3R-molybdenum diselenide, free-standing 2D crystal, 3L; LDA; cleaving energy: 0.23 J m-2
Cs$_4$CdPb$_3$Br$_{12}$ in Im$\bar{3}$m; PET-OMat-S (machine-learned potential); bulk modulus B$_0$: 20 GPa
InGaS$_2$ in R3m, free-standing 2D crystal, 1-layer-thick film; r2SCAN+D3(BJ) (remark: doubtful); electron affinity: 4.04 eV
Sn$_5$ZnO$_6$ in Pm; LDA (remark: doubtful: it includes the strain energy of another functional's geometry); ΔH$_f$: -1.48 eV/atom
wurtzite cadmium selenide (10$\bar{1}$0) in P6$_3$mc, film thickness 3.8 Å; WC; electron affinity: 3.93 eV [measured: CdSe (hexagonal, P63mc): electron affinity = 4.95 eV]
Mg$_2$Zn$_2$S$_3$Se in P3m1; PBEsol; ΔH$_f$: -1.06 eV/atom
HfSn3S7Se in Pm, Al substituting for Sn (site 3 of 3), 1 in 6; PBE+D3(BJ); lattice constant a: 6.351 Å; b-axis lattice constant: 3.605 Å; lattice constant c: 11.57 Å; mean distance between the dopant and its 6 nearest neighbours: 2.482 Å; volume change per atom: -3.159 %
W$_3$MoSi$_8$ in C2/m, neutral H interstitial defect, calculated in a cell of 36 atoms; r2SCAN+SOC; density of states N(E) averaged over approximately E$_F$ ± 0.4 eV: 0.111 states/eV per atom
AuCuBi in P4/nmm, (100) surface, 8.4 Å film; PBE; WF: 4.53 eV
Hg$_4$Se$_3$Te in P3m1, In at the Hg position (site 1 of 4), 1 out of 16; r2SCAN+D3(BJ) (remark: doubtful: it includes the strain energy of another functional's geometry); energy of substitution: -0.52 eV
Al$_3$N$_2$P in P3m1, Cd at the Al position (next to 1 N), with 16.7% cadmium; LDA; density of states N(E) averaged over approximately E$_F$ ± 0.4 eV: 0.167 states/eV per atom
LaSi2TaO8 in I-4m2, neutral Si vacancy (site 2 of 2), 48-atom cell; vdW-DF-cx; computed largest eigenvalue gap in the neighborhood of the Fermi level: 2.095 eV; computed HOMO-LUMO energy gap ΔE$_{HL}$: 2.095 eV
TiNbO$_4$ (1 0 0) in I$\bar{4}$m2, film thickness 5.9 Å; BLYP; density of states N(E) averaged over approximately E$_F$ ± 0.2 eV: 0.376 states/eV per atom; maximum atom-resolved spin moment: 0.001 μB
B1 aluminum nitride, In at the Al position, 1 out of 27; HSE06@PBE; computed largest eigenvalue gap in the neighborhood of the Fermi level: 5.731 eV; computed HOMO-LUMO energy gap ΔE$_{HL}$: 5.731 eV [measured: undoped AlN (2H, P63mc): band gap = 6.2 eV (300 K)]
K$_4$I$_3$Cl in Im$\bar{3}$m; PBEsol; computed bandgap: 3.50 eV
rock-salt titanium nitride in Fm$\bar{3}$m, O at the N position, 1 out of 16; WC; density of states N(E) averaged over approximately E$_F$ ± 0.4 eV: 0.415 states/eV per atom
ZrTiSi$_2$ in Pmc2$_1$; PBEsol (remark: without LO-TO splitting); top zone-centre optical mode: 439 1/cm
SnCuO2 in P4mm, sheet, 1 layer; PBE+D3(BJ) (remark: doubtful); cleaving energy: 0.37 J m-2
zinc-blende boron phosphide (1 1 0), film thickness 19.2 Å; PBE (remark: doubtful: it includes the strain energy of another functional's geometry); surface energy σ: 2.02 J m-2
AgCu$_2$Al$_3$ in P2/m, neutral Al vacancy (next to 4 Ag, 6 Al and 2 Cu), 36-atom supercell, elemental reference states; PBEsol; E$_{form}$: 0.61 eV
Ge$_5$STe$_4$ (0 1 0) in Cm, film thickness 8.3 Å; HSE06; ionization potential (IP): 5.15 eV
TiNbAlC in P-6m2, Sn substituting for Al (next to 6 Al and 6 Nb), 1 in 8; PBEsol; energy of substitution: 0.10 eV
ScSbSeTe$_2$ in R3m, neutral Te vacancy (next to 3 Sc), biaxially strained by -1% in the (0001) plane (ordered-cell indices), supercell of 35 atoms; r2SCAN (remark: doubtful); density of states N(E) averaged over approximately E$_F$ ± 0.4 eV: 0.259 states/eV per atom
Li$_2$CuMo$_2$O$_8$ in P$\bar{1}$; PET-OMat-S (machine-learned potential); Debye temperature from elastic constants: 447.2 K